Computed values

Within LAK on r2SCAN geometries, SnO2:Nb (P42/mnm, 3.12% of Sn sites, [Nb] = 8.6×10²⁰ cm⁻³) (periodically repeated neutral dopants, lattice constants fixed at the undoped r2SCAN values, no SOC) (remark: not checked against measurements; dopant states pin the Fermi level, so the carrier count is an estimate) is found to have a CBM weight on Nb of 0.8 % and a CBM spin splitting (minority − majority) of 0.010 eV.

heavily niobium-doped β-Ga2O3 (C2/m) with dopants occupying 4.17% of the gallium sites (1.6×10²¹ atoms/cm³) (r2SCAN cell dimensions of the dopant-free crystal, periodic neutral dopants on 6-coordinate sites with O ligands, local point group m, spin-orbit effects excluded) was studied in LAK on r2SCAN geometries (remark: not checked against measurements; dopant states pin the Fermi level, so the carrier count is an estimate), where its CBM weight on Nb equals 14 % and its CBM spin splitting (minority − majority) equals -0.026 eV.

Nb-doped In2O3 (Ia-3, 6.25% of In sites substituted, 1.9×10²¹ cm⁻³) (ordered neutral dopants, site CN = 6 (O neighbors), undoped-host lattice (r2SCAN), site sym. 2, w/o SOC) was studied in LAK on r2SCAN geometries (remark: not checked against measurements; another form is close in energy, and other methods may prefer it), where its CBM weight on Nb equals 1.0 % and its CBM spin splitting (minority − majority) equals 0.019 eV.

Within LAK on r2SCAN geometries, Nb-doped SnO2 (P42/mnm, 6.25% of Sn sites substituted, 1.7×10²¹ cm⁻³) (periodically repeated neutral dopants, lattice constants fixed at the undoped r2SCAN values, no SOC) (remark: not checked against measurements; dopant states pin the Fermi level, so the carrier count is an estimate) is found to have a CBM weight on Nb of 4.8 % and a CBM spin splitting (minority − majority) of 0.036 eV.